Simulation summary

When one Ga atom on free-standing monolayer h-BN with a single B vacancy whose 3 rim atoms are replaced by O (where it lands) is calculated with r²SCAN+rVV10 (remark: this method missed its lab check), the perpendicular distance from the mid-plane of the sheet is 2.35 Å.

We ran r²SCAN+rVV10 on one ruthenium adatom on unsupported graphene with a 555–777 reconstructed divacancy (at the energy maximum along the penetration reaction coordinate) and found that its perpendicular distance from the mid-plane of the sheet is 0.13 Å, its Bader charge on the Ru atom is 0.82 e, its m_Hirshfeld(Ru) is 0.00 μB, its M_tot is 0 μB, its d_min(Ru–C) is 1.85 Å and its ΔE_def(sheet) is 8.08 eV.

We ran r²SCAN+rVV10 on a lone Bi atom on free-standing graphene with a six-atom hole made by deleting a single ring (at the energy maximum along the penetration reaction coordinate) (remark: the top is a crossing of two electronic states) and found that its perpendicular distance from the mid-plane of the sheet is 0.11 Å, its Bader charge on the Bi atom is 0.84 e, its m_Hirshfeld(Bi) is 0.83 μB, its M_tot is 3 μB, its d_min(Bi–C) is 2.25 Å and its ΔE_def(sheet) is 0.17 eV.

When one Re atom on defect-free freestanding single-layer GaS (at the energy maximum along the penetration reaction coordinate) is calculated with r²SCAN+rVV10 (remark: the highest hop lies on one face, not in the crossing), the perpendicular distance from the mid-plane of the sheet is 3.99 Å, the Bader charge on the Re atom is 0.32 e, the m_Hirshfeld(Re) is 4.38 μB, the M_tot is 5 μB, the d_min(Re–S) is 2.53 Å and the d_min(Re–Ga) is 2.83 Å.

We ran r²SCAN+rVV10 on a single Fe adatom on free-standing monolayer h-BN with an H-terminated six-atom ring vacancy (6 rim atoms, one H each) (at the energy maximum along the penetration reaction coordinate) (remark: a lower path may be missing) and found that its perpendicular distance from the mid-plane of the sheet is 0.17 Å, its Bader charge on the Fe atom is 0.41 e, its m_Hirshfeld(Fe) is 2.18 μB, its M_tot is 2 μB, its d_min(Fe–H) is 1.62 Å and its d_min(Fe–N) is 2.03 Å.

We ran r²SCAN+rVV10 on individual Ti atom on a free-standing 1H-MoS₂ membrane with a hole of one Mo atom and the six S atoms bonded to it (at the site where it adsorbs) (remark: this method missed its lab check) and found that its perpendicular distance from the mid-plane of the sheet is 0.71 Å.

When one Sr atom on free-standing monolayer 1H-MoS2 with two S vacancies, one in each face and as close as they can be (at the transition state for passing through) is calculated with r²SCAN+rVV10, the perpendicular distance from the mid-plane of the sheet is 0.00 Å, the Bader charge on the Sr atom is 1.10 e, the m_Hirshfeld(Sr) is 0.00 μB, the M_tot is 0 μB, the d_min(Sr–Mo) is 2.52 Å and the d_min(Sr–S) is 3.08 Å.

We ran r²SCAN+rVV10 on one V atom on defect-free freestanding single-layer 1H-WSe₂ (at the global minimum of the potential energy surface) (remark: a lower state that displaces an atom of the sheet isn't counted) and found that its perpendicular distance from the mid-plane of the sheet is 0.00 Å, its Bader charge on the V atom is 1.02 e, its m_Hirshfeld(V) is 0.44 μB, its M_tot is 1 μB, its d_min(V–W) is 2.36 Å and its d_min(V–Se) is 2.50 Å.

We ran r²SCAN+rVV10 on a lone Ne atom on a single substrate-free layer of pristine 2D h-BN (bound by physisorption) and found that its perpendicular distance to the sheet mid-plane is 2.96 Å, its Ne Bader charge is -0.01 e, its minimum interatomic distance d_min between guest neon and the sheet's boron is 3.27 Å, its minimum interatomic distance d_min between guest neon and the sheet's nitrogen is 3.24 Å, its largest shift in position of a sheet atom is 0.01 Å and its net spin magnetisation is 0.00 μB.

We ran r²SCAN+rVV10 on one magnesium adatom on unsupported graphene with a 555–777 reconstructed divacancy (at the site where it adsorbs) (remark: this method missed its lab check) and found that its perpendicular distance from the mid-plane of the sheet is 1.87 Å.

When single Al atom on free-standing ML 1T-SnS₂ with a top-bottom S vacancy pair at the shortest possible separation (at the global minimum of the potential energy surface) is calculated with r²SCAN+rVV10, the perpendicular distance from the mid-plane of the sheet is 0.66 Å, the Bader charge on the Al atom is 2.05 e, the d_min(Al–S) is 2.26 Å and the d_min(Al–Sn) is 2.79 Å.

We ran r²SCAN+rVV10 on single Au atom on free-standing ML 1T-SnS₂ with a top-bottom S vacancy pair at the shortest possible separation (at the site where it adsorbs) (remark: this method missed its lab check) and found that its perpendicular distance from the mid-plane of the sheet is 0.94 Å.